DFT results

Crystal & Symmetry & Theory & Average DOS within approximately ±0.2 eV of the Fermi level [states/eV per atom] & Mean Fermi velocity ⟨v$_{F}$⟩ [10⁵ m/s] \\
\hline
Pt$_{2}$TiLi & Fm$\bar{3}$m & DFT (r2SCAN) & 0.602 & 5.916 \\